Computed values

Task: estimate the HSE06+D3(BJ) result for a Se vacancy with added O near the interface of amorphous Al2O3 on monolayer WSe2 (1.6 Å into the monolayer WSe2 from interface 1) (remark: one site in one model; a metastable level; includes a wider rearrangement of the stack; an unsure charge correction; this method missed its lab check).
Answer: (-1/-2) charge transition level above the VBM of monolayer WSe2 1.34 eV

Q: What does GGA-PBEsol give for the band of the umbrella of CH3 bonded to N (mixed with the antisymmetric deformation of CH3 bonded to N; 2 modes per cell) at the reacting site after the step SiMe3(NMe2) → SiMe3* + NMe2* on bare hexagonal La2O3(0001) (1.2 nm² cell) (remark: such values missed their lab check in r2SCAN+rVV10; the product may have lower forms)?
A: The harmonic band position averaged over modes with intensities as weights is 1356 cm⁻¹.

Q: What does BEEF-vdW on rev-vdW-DF2 geometries give for an ordered monolayer of the sulfonic acid C10H5F17O3S (R-SO3H → RSO3* + ½ H2, R = 1H,1H,2H,2H-perfluorodecyl) on (0001) face of bare cobalt (3.17 molecules per square nanometre, with 1 in the computational cell) (remark: not checked against measurements)?
A: The monolayer formation energy per molecule from the uncoated substrate and the vapor (negative values favorable) is -1.78 eV and the bare-substrate work function is 5.14 eV.

Q: What does HSE06 at r2SCAN's lattice give for Ga-site Ca neighboring Ga-site Si (Ca(Ga)–Si(Ga)) in wurtzite gallium(III) nitride (space group P63mc) (charge 0, C1 symmetry, local vibrational mode: the highest of 9, mainly a stretch of N-Si)?
A: The harmonic vibrational frequency is 882 cm⁻¹.

Q: What does r2SCAN+rVV10 give for EtSH adsorbed on chlorinated α-Al2O3(0001), with 5.1 terminal Cl and 5.1 bridging OH per nm² (coverage 0.73 per nm², intact)?
A: The minimum H-bond length, surface O-H···S (H···acceptor distance) is 2.10 Å.

Q: What does r²SCAN give for an O atom (bonded to 2 In and 1 Zn; 2.66 Å from the defect) at an O vacancy (charge 0; the missing O was bonded to 4 In; nearest metals In at 1.8 Å, In at 2.1 Å, In at 2.2 Å, In at 2.8 Å and In at 3.5 Å) in amorphous In-Ga-Zn oxide (In:Ga:Zn = 4:1:1) (remark: such values missed their lab check; a learned potential made the glass; includes a lasting rearrangement of the glass)?
A: The C_Q (e²qQ/h) of ¹⁷O is -2.70 MHz and the electric field gradient asymmetry parameter is 0.76.

Task: estimate the ωB97M-V/SMD//B3LYP-D4 result for NH4⁺-assisted Si–O cleavage by aqueous HF2⁻ in the Si(OSiH3)(OH)2-OH model of SiO2 (3 extra explicit H2O, [preassociated etchant] = 1 M, associative mechanism) (remark: this method missed its lab check).
Answer: Gibbs free energy of the reactant complex relative to the separated reactants at 25 °C 13.8 kJ mol⁻¹, ΔG at 25 °C from the separated reactants to the first transition state (Si–F bond formation with hydrogen transfer) 46.2 kJ mol⁻¹, G(first intermediate, adduct) − G(separated reactants) at 25 °C 30.6 kJ mol⁻¹, ΔG of the second intermediate vs. separated reactants (adduct, 25 °C) 23.0 kJ mol⁻¹, relative Gibbs energy of intermediate 3 (adduct, 25 °C, separated reactants = 0) 27.0 kJ mol⁻¹ and TS3 free energy vs. free reactants (Si-O bond rupture, 25 °C) 29.8 kJ mol⁻¹

Task: estimate the HSE06 on r2SCAN geometries result for an H atom (neighbours Zn at 1.63 Å (which has 3 O), Zn at 1.82 Å (3 O); nearest O at 2.77 and 2.79 Å) at an O vacancy holding one H (charge 0; as H on metal; the missing O was bonded to 1 In and 2 Zn; nearest metals Zn at 1.7 Å, Zn at 2.0 Å, In at 2.3 Å, Zn at 3.0 Å and Zn at 3.1 Å) in a-InGaZnO (In:Ga:Zn = 1:1:2) (remark: a learned potential made the glass; this form is never the stable one in HSE06).
Answer: l = 0 component of the spin population in the atom's PAW augmentation sphere 0.009 electrons

Task: estimate the HSE06 on r2SCAN geometries result for Mg_In at the P core of the 90° Shockley partial dislocation in indium(III) phosphide (space group F-43m) (Burgers vector 1/6⟨112⟩, line along ⟨110⟩, glide plane (111), core structure: glide set, with the double-period reconstruction, one defect per 16.7 Å of line) (remark: the same calculation in r2SCAN missed its lab check in Si; includes the potential of a charged line, which depends on the cell).
Answer: binding energy to the dislocation (positive = attractive) at a Fermi level 0.55 eV above the VBM 0.61 eV and binding energy to the dislocation (positive = attractive) at a Fermi level 1.35 eV above the VBM 0.61 eV

Q: What does optB86b-vdW on r2SCAN geometries give for titanium disilicide (space group Cmcm)?
A: The E_f is -0.57 eV per atom.
Experiment gives TiSi2 (Fddd) a formation enthalpy of -42.9 kcal/mol (298 K).

Q: What does HSE06 give for O-site N neighboring Hf-site Ta (N(O)–Ta(Hf)) in m-hafnium dioxide (lowest formation energy configuration for each q) (remark: the supercell may bias an open shell's anisotropy; not checked against measurements)?
A: The lowest principal value of the defect elastic dipole, q = -1, Fermi energy at the valence-band maximum (expansion positive) is -3.0 eV, the elastic dipole P_mid (intermediate eigenvalue, positive for outward expansion of the crystal), charge -1, EF = VBM is -2.1 eV and the elastic dipole tensor, max. principal value (q = -1, EF at VBM, > 0 for expansion) is 3.6 eV.

Q: What does optB88-vdW//rev-vdW-DF2 give for the reaction Ru(Me-amd)2(CO)2* → Ru(CH3NC(CH3)NCH2)(Me-amd)(CO)2* + H* on Ru(10-15) precovered with 5.9 Al per nm² (1.69 nm² cell, Me-amd: N,N'-dimethylacetamidinate) (remark: the same calculation in rev-vdW-DF2 missed its lab check on clean surfaces' barriers; it binds differently on the clean surface)?
A: The change in transition-state energy from the clean surface, with both energies relative to the gas is 1.25 eV.